Calculated properties

Calculations on the gas-phase dissociative ionization e⁻ + Ru(EtCp)(dmpd) → Ru(dmpd)⁺ + EtCp + 2 e⁻ (dmpd: 2,4-dimethylpentadienyl) with PBE0-D3(BJ)//ωB97X-D3(BJ) (remark: not checked against measurements) yield a thermochemical threshold E_th(0 K) of 10.81 eV.